Simulation summary

Crystal, Symmetry, Case, Functional, Average nearest-neighbor distance ⟨d_NN⟩ [Å], Film thickness measured between the outermost atomic centers [Å], Shortest interatomic contact [Å]
C2GaV(10-10) slab, No. 186, 11.4-Å-thick slab, PBE, 1.902, 10.51, 1.721
orthorhombic BaCl2, Pnma, "(010) surface, 4.7 Å film", r²SCAN, 3.045, 3.065, 3.044